{"compound": "hexagonal ZnO (P63mc) in which Hf substitutes for 1.39% of the Zn (dopant concentration 5.9×10²⁰ cm⁻³)", "system": "periodic array of neutral dopants, at the undoped r2SCAN lattice, no spin-orbit coupling", "method": "LAK on r2SCAN geometries", "remark": "not checked against measurements", "shift on doping of the lowest level into which the valence band edge splits [eV]": -0.299, "spectral weight of the lowest level into which the valence band edge splits [%]": 17, "shift on doping of the second-lowest level into which the valence band edge splits [eV]": 0.057, "spectral weight of the second-lowest level into which the valence band edge splits [%]": 74}
{"compound": "Al4Ca", "space_group": "I4/mmm", "system": "anti-site disordering, long-range order parameter 0.00, where 1 is ordered and 0 random, atoms at rest, averaged over directions", "method": "LDA + Kubo-Greenwood on PBEsol geometries", "remark": "not checked against measurements; the lattice partly rebuilt itself on relaxing; a cell changed shape, which a film might not allow", "residual resistivity [μΩ cm]": 82.7}
{"compound": "a free-standing (100) film of 8 cation layers cut from tetragonal (P42/nmc) Hf0.5Zr0.5O2", "system": "indexed on a 3.6 × 3.6 × 5.2 Å cell, Hf and Zr in alternate planes, at -1.5% biaxial strain, bare", "method": "r2SCAN+rVV10", "remark": "not checked against measurements; the film left that phase as it relaxed, and what it became depends on the search", "mean bond length in cation layer 1 (counted from the surface, mean of both faces) [Å]": 2.101, "mean bond length in cation layer 2 (counted from the surface, mean of both faces) [Å]": 2.129, "mean bond length in cation layer 3 (counted from the surface, mean of both faces) [Å]": 2.114, "mean bond length in cation layer 4 (counted from the surface, mean of both faces) [Å]": 2.123}
{"compound": "gaseous ReS2⁺", "system": "triplet, cation of: rhenium disulfide", "method": "ωB97M-V//ωB97X-D3(BJ)", "remark": "the singlet is spin-contaminated, so the true gap may differ much; a ground state's spin is unsure", "electronic energy of the singlet relative to the triplet [eV]": 0.09}
{"compound": "BN", "space_group": "F-43m", "system": "S on N's site at the intrinsic stacking fault on (111), charge +1", "method": "r2SCAN meta-GGA", "Bader charge of S (on the site nearest the fault plane) [e]": -1.46, "distance from S to its nearest atom (on the site nearest the fault plane) [Å]": 1.788, "Bader charge of S (far from the fault) [e]": -1.47, "distance from S to its nearest atom (far from the fault) [Å]": 1.783}
{"compound": "substitutional Si_(1−x)Pb_x (Fd-3m, x = 3.12%, [Pb] = 1.5×10²¹ cm⁻³)", "system": "periodic array of neutral dopants, at the undoped r2SCAN lattice, no spin-orbit coupling", "method": "r2SCAN meta-GGA", "remark": "not checked against measurements", "dopant scattering potential for electrons (rms matrix element times cell volume, between states 1.15 Å⁻¹ apart and 0.13 eV from the band edge) [eV Å³]": 31}
{"compound": "wurtzite AlN", "space_group": "P63mc", "system": "As on Al's site, charge +1, spin 1/2, about Cs symmetry, nucleus: N with 3 Al at 1.90 to 1.94 Å and 1 As at 1.94 Å, 3.32 Å from the atom with the most spin, mean of 2 alike", "method": "r2SCAN on HSE06 geometries", "remark": "this charge is never the stable one", "quadrupole coupling eQVzz/h of ¹⁴N [MHz]": 2.45, "net spin on the atom (in its Voronoi cell) [electrons]": 0.157}
{"compound": "Cu2O(100) with 5.6 bridging OH per nm² (a model of copper's native oxide)", "system": "reaction [C2H3O2]* + Ru(EtCp)2 → EtCp* + [C2H3O2]Ru(EtCp)* (Ru(EtCp)2 = bis(ethylcyclopentadienyl)ruthenium) at a full inhibitor layer of acetic acid (bound by AcOH + OH* → C2H3O2* + H2O; 5.6 per nm²), less one molecule per cell,, 1.43 nm² cell, gas at 10 Pa", "method": "transition-state theory on rev-vdW-DF2//r2SCAN+rVV10", "remark": "not checked against measurements; from a constrained structure, not a true saddle; the constraint may raise the top; with estimated vibrations", "log10 of the rate constant of the reaction from the adsorbed state in s⁻¹ (250 °C)": -21.6}
{"compound": "gaseous CHFCl2", "system": "name: dichlorofluoromethane", "method": "B2GP-PLYP-D3(BJ)//ωB97X-D3(BJ)", "vertical ionization energy [eV]": 11.75, "adiabatic ionization energy [eV]": 11.26}
{"compound": "elementary step SiIN(CH3)2* + * → SiN(CH3)2* + I* on tetragonal WSi2(112) with Si termination", "method": "harmonic transition-state theory on RPBE//rev-vdW-DF2", "log10 of the forward rate constant in s⁻¹ (200 °C)": 11.7, "log10 of the forward rate constant in s⁻¹ (300 °C)": 11.8, "log10 of the forward rate constant in s⁻¹ (400 °C)": 11.9, "log10 of the backward rate constant in s⁻¹ (300 °C, per site at unit coverages)": 8.7}
{"compound": "the gas-phase reaction SiCl3(CH2CH2CH3) + Si(OSiH3)3 → SiCl2(CH2CH2CH3) + SiCl(OSiH3)3", "system": "second reactant: a molecular model of an E′ centre, which is a threefold Si with an unpaired electron; surface modeled: silica", "method": "transition-state theory with Eckart tunneling on ωB97M-V//ωB97X-D3(BJ)", "remark": "not checked against measurements", "log10 of the rate constant in cm³ molecule⁻¹ s⁻¹ (100 °C, high-pressure limit)": -24.6, "log10 of the rate constant in cm³ molecule⁻¹ s⁻¹ (200 °C, high-pressure limit)": -23.0, "log10 of the rate constant in cm³ molecule⁻¹ s⁻¹ (300 °C, high-pressure limit)": -21.9, "log10 of the rate constant in cm³ molecule⁻¹ s⁻¹ (400 °C, high-pressure limit)": -21.1}
{"compound": "methylated a-SiO2 (SiOCH model) with 2.8 Si-CH3 and 1.4 OH per nm²", "system": "full inhibitor layer of butyltrihydroxysilane (bound by Si(nBu)(OH)3 → SiC4H11O3* + H*, opening a bond of the surface), 1.45 nm² cell, 2.8 molecules per nm²", "method": "r2SCAN+rVV10", "remark": "one patch of a glass that a learned potential made; the slab may have a lower form", "highest occupied level of the slab (relative to vacuum) [eV]": -7.03, "lowest unoccupied level of the slab (relative to vacuum) [eV]": -1.71}
{"compound": "CoAl", "space_group": "Pm-3m", "system": "S_i, most stable site, S next to 4 Co and 2 Al, S taken from H2S with release of H2", "method": "PBEsol on rescaled r2SCAN geometries", "remark": "not checked against measurements; run without spin, though r2SCAN would give the crystal moments; the small cell strains the interstitial, raising its energy", "solution energy (without zero-point energy) [eV]": 5.29, "solution energy (with zero-point energy from r2SCAN) [eV]": 5.23}
{"compound": "a-InGaO (In:Ga = 2:1)", "system": "O atom (bonded to 2 In and 2 Ga; 3.03 Å from the defect) at an O vacancy (charge +2; the missing O was bonded to 1 In and 2 Ga; nearest metals Ga at 2.1 Å, In at 2.4 Å, Ga at 2.6 Å, In at 3.3 Å and In at 3.3 Å)", "method": "HSE06 on r2SCAN geometries", "remark": "such values missed their lab check; a learned potential made the glass", "quadrupole coupling C_Q of ¹⁷O [MHz]": 2.06}
{"compound": "α-BeO", "system": "(H_i–B_Be) defect complex, charge -2, C1 symmetry, local vibrational mode: the highest of 3, mainly a stretch of B-H", "method": "r2SCAN meta-GGA", "harmonic wavenumber [cm-1]": 3018, "harmonic wavenumber (D in place of the defect's H) [cm-1]": 2217, "harmonic wavenumber (¹⁰B in place of ¹¹B at the defect's B) [cm-1]": 3029}
{"compound": "reaction AlH3(N(CH3)3)* → AlH3* + N(CH3)3* on Al/Ni-terminated NiAl(110) precovered with 22.4 Ni per nm²", "system": "0.94 nm² cell", "method": "optB88-vdW//rev-vdW-DF2", "remark": "the same calculation in rev-vdW-DF2 missed its lab check on clean surfaces' barriers; the barrier may be far too high, as the path may not begin at the reactant's lowest pose; only an estimate, as no saddle converged; the clean surface's value is doubtful", "energy of the transition state less that on the clean surface, both relative to the gas [eV]": -0.97}
{"compound": "bare Cu(111)", "system": "reaction Hf(OiPr)4 → Hf(OiPr)3* + OiPr* (Hf(OiPr)4 = tetraisopropoxohafnium) at a full inhibitor layer of acetylacetone (enol) (bound by Hacac → C5H7O2* + ½ H2; 2.7 per nm²), 1.48 nm² cell", "method": "r2SCAN+rVV10", "remark": "not checked against measurements; a product has no bond to the surface, and might desorb; includes a rearrangement of the surface; the inhibitors move aside, over an unknown barrier", "reaction energy (from the separated reactants to the adsorbed products) [eV]": -1.63}
{"compound": "diamond cubic Si", "space_group": "Fd-3m", "system": "Sb on Si's site next to interstitial Si, charge 0, spin 1/2, about Cs symmetry, nucleus: Si with 3 Si at 2.30 to 2.34 Å and 1 Sb at 2.45 Å, part of the defect, 2.45 Å from the atom with the most spin", "method": "HSE06 hybrid DFT", "net spin on the atom (in its Voronoi cell) [electrons]": 0.008, "net s spin on the atom (in its PAW sphere) [electrons]": -0.001, "net p spin on the atom (in its PAW sphere) [electrons]": -0.003, "net d spin on the atom (in its PAW sphere) [electrons]": 0.003}
{"compound": "gas-phase reaction HfF4(PMe3) → HfF4 + PMe3", "method": "ωB97M-V//PBE0-D3(BJ) in PySCF", "remark": "not checked against measurements", "bond dissociation enthalpy at 298 K [kJ/mol]": 86.3}
{"compound": "product complex of the gas-phase reaction HfCpCl3 + SiH(OSiH3)3 → HfHCl3 + Si(OSiH3)3(cyclo[CHCHCHCHCH])", "system": "singlet; second reactant: a molecular model of a hydride; surface modeled: silica", "method": "ωB97M-V//ωB97X-D3(BJ)", "remark": "not checked against measurements", "enthalpy at 298 K relative to the separated reactants [kJ/mol]": 97.2}
{"compound": "the reaction NHN* → N2* + H* on N/Ti-terminated TiN(100)", "method": "RPBE//rev-vdW-DF2", "remark": "not checked against measurements", "reaction energy (each species adsorbed separately) [eV]": -0.68}
{"compound": "an isolated pair of neutral Ne and Pb atoms", "system": "lowest electronic state found, relative to the separate atoms", "method": "scalar-relativistic r2SCAN", "remark": "not checked against measurements; lacks spin-orbit coupling, which matters here", "interaction energy (2.6 Å apart) [eV]": 0.050, "interaction energy (2.8 Å apart) [eV]": -0.010}
{"compound": "SiCl3N(C(CH3)(NCH3))(CH3) adsorbed on Si-terminated IrSi(011) (axes b < a < c)", "method": "r2SCAN+rVV10//rev-vdW-DF2", "remark": "the same calculation in rev-vdW-DF2 missed its lab check; a lower, chelated state may have been missed", "adsorption energy (negative if bound) [eV]": -1.71, "formation energy (against CH4(g), NH3(g), SiH4(g), HCl(g) and H2(g)) [eV]": 0.23}
{"compound": "rearranged form of bare β-Ga2O3(010), after adsorbing 0.7 HCl per nm²", "system": "reaction HCl(g) → HCl(surface, split or whole), 1.37 nm² cell", "method": "r2SCAN+rVV10", "remark": "not checked against measurements; a rebuilt layer, which a real surface needn't reach", "mean reaction energy (from zero up to this coverage) [eV]": -2.42}